Calculated properties

Q: What does Boltzmann equation in the hybrid HSE06 give for GaCrF6 in R32, No. 155 (remark: without scattering by spins)?
A: The ratio of the best direction's lattice thermal conductivity to the worst's at 300 K by the Boltzmann equation in HSE06 is 1.41, the lattice thermal conductivity in its worst direction at 300 K by the Boltzmann equation in HSE06 is 6.92 W/(m K) and the mean lattice thermal conductivity in HSE06 at 300 K is 7.9 W/(m K).

Task: estimate the Boltzmann equation in the hybrid HSE06 result for La3MoO6 in R-3, No. 148 (remark: without scattering by spins).
Answer: ratio of the best direction's lattice thermal conductivity to the worst's at 300 K by the Boltzmann equation in HSE06 1.48, lattice thermal conductivity in its worst direction at 300 K by the Boltzmann equation in HSE06 4.94 W/(m K) and mean lattice thermal conductivity at 300 K by the Boltzmann equation in HSE06 6.52 W/(m K)

Task: estimate the Boltzmann equation in the hybrid HSE06 result for ordered Mg0.2Zn0.8O in P3m1, No. 156.
Answer: ratio of the best direction's lattice thermal conductivity to the worst's at 300 K by the Boltzmann equation in HSE06 1.86, lattice thermal conductivity in HSE06 at 300 K in the worst direction 21.9 W/(m K), mean width of the phonons, as a share of their frequency, at 300 K by the Boltzmann equation in HSE06 0.88 % and mean lattice thermal conductivity at 300 K by the Boltzmann equation in HSE06 34.54 W/(m K)

Q: What does Boltzmann equation in the hybrid HSE06 give for LaCu2O4 in C2/c, No. 15 (remark: without scattering by spins)?
A: The ratio of the best direction's lattice thermal conductivity to the worst's at 300 K by the Boltzmann equation in HSE06 is 1.34, the lattice thermal conductivity in its worst direction at 300 K by the Boltzmann equation in HSE06 is 10.03 W/(m K) and the mean lattice thermal conductivity at 300 K by the Boltzmann equation in HSE06 is 11.41 W/(m K).

Q: What does Boltzmann equation in the hybrid HSE06 give for LaWB4 in P6/mmm, No. 191 (remark: without scattering by electrons; metallic, and in good metals electrons carry most of the heat; the lattice part leaves out scattering by electrons, so may be too high)?
A: The ratio of the best direction's lattice thermal conductivity to the worst's at 300 K by the Boltzmann equation in HSE06 is 3.71, the lattice thermal conductivity in its worst direction at 300 K by the Boltzmann equation in HSE06 is 12.24 W/(m K) and the mean lattice thermal conductivity in HSE06 at 300 K is 34.3 W/(m K).

Q: What does Boltzmann equation in the hybrid HSE06 give for gold(I) sulfide (Au2S) in Pn-3m, No. 224?
A: The ratio of the best direction's lattice thermal conductivity to the worst's at 300 K by the Boltzmann equation in HSE06 is 1.00, the lattice thermal conductivity in its worst direction at 300 K by the Boltzmann equation in HSE06 is 4.75 W/(m K), the mean width of the phonons, as a share of their frequency, in HSE06 at 300 K is 1.2 % and the mean lattice thermal conductivity at 300 K by the Boltzmann equation in HSE06 is 4.75 W/(m K).

Q: What does Boltzmann equation in the hybrid HSE06 give for GaSiO3 in P-31m, No. 162?
A: The ratio of the best direction's lattice thermal conductivity to the worst's at 300 K by the Boltzmann equation in HSE06 is 1.65, the lattice thermal conductivity in its worst direction at 300 K by the Boltzmann equation in HSE06 is 30.78 W/(m K), the mean width of the phonons, as a share of their frequency, at 300 K by the Boltzmann equation in HSE06 is 0.71 % and the mean lattice thermal conductivity in HSE06 at 300 K is 44.1 W/(m K).

Q: What does Boltzmann equation in the hybrid HSE06 give for Li6CuB4O10 in P-1, No. 2 (remark: without scattering by spins)?
A: The ratio of the best direction's lattice thermal conductivity to the worst's at 300 K by the Boltzmann equation in HSE06 is 1.86, the lattice thermal conductivity in HSE06 at 300 K in the worst direction is 2.20 W/(m K) and the mean lattice thermal conductivity at 300 K by the Boltzmann equation in HSE06 is 3.27 W/(m K).